Computed values

According to RPBE on r2SCAN geometries, Ir diffusing interstitially in niobium nitride Nb<sub>4</sub>N<sub>3</sub> (space group I4/mmm, #139) (remark: not checked against measurements) has an in-plane migration barrier, (001) plane of 3.03 eV, an upper limit on the migration energy for diffusion in all three dimensions of 3.82 eV and a highest saddle-point energy along the Ir diffusion path relative to bulk Ir of 7.49 eV. According to RPBE on r2SCAN geometries, Fe diffusing interstitially in tantalum(III) nitride (space group P-62m, #189) (remark: not checked against measurements; a lower path may be missing) has an energy barrier for migration parallel to [001] of 1.38 eV and an upper limit on the migration energy for diffusion in all three dimensions of 2.17 eV. At the optB86b-vdW on r2SCAN geometries level, vacancy-assisted Co migration in titanium disilicide (space group Cmcm, #63) (Ti-site substitution plus Ti vacancy, a < c < b cell convention) (remark: not checked against measurements; an upper bound; a lower path may be missing; activation energies built on it missed their lab check) shows an energy barrier for migration parallel to [100] of 3.84 eV, an upper-bound migration barrier for diffusion in the (010) plane of 4.07 eV, an upper limit on the migration energy for diffusion in all three dimensions of 5.68 eV and a highest transition-state energy among the impurity hops, referenced to the ground-state impurity–vacancy complex of 2.34 eV. According to PBEsol on r2SCAN geometries, vacancy-assisted Co migration in moly disilicide (space group I4/mmm, #139) (Mo-site substitutional–vacancy pair, vacancy also on the Mo site) (remark: not checked against measurements; an upper bound; a lower path may be missing; activation energies built on it missed their lab check) has an in-plane migration barrier, (001) plane of 5.98 eV, an upper limit on the migration energy for diffusion in all three dimensions of 6.42 eV and a highest transition-state energy among the impurity hops, referenced to the ground-state impurity–vacancy complex of 3.45 eV. According to DFT (r2SCAN), Pt diffusing interstitially in nickel disilicide (space group Fm-3m, #225) (remark: not checked against measurements) has a 3D migration barrier of 2.42 eV and a highest saddle-point energy along the Pt diffusion path relative to bulk Pt of 3.49 eV.